{"formula": "α-cristobalite SiO2(101) at a hydroxyl coverage of 4.9 nm⁻² (one OH per silanol Si)", "case": "reaction O-SiHCl2* + H2O → O-SiCl2(OH)* + H2 (co-reactant's ligand exchange; following O-H* + SiHCl3 → O-SiHCl2* + HCl; the grafted Si is bonded to one O of the surface), 1.63 nm² cell", "xc": "RPBE//r2SCAN+rVV10", "remark": "not checked against measurements", "energy change on reactant adsorption (adsorbed minus separated) [eV]": -0.37, "overall reaction energy ΔE (isolated reactants → isolated products) [eV]": -0.88, "net energy change from isolated reactants to isolated products at the most favorable site examined [eV]": -0.94, "relative energy of the adsorbed product state before desorption (separated reactants = 0) [eV]": -0.87, "desorption energy of the gas-phase product [eV]": -0.01}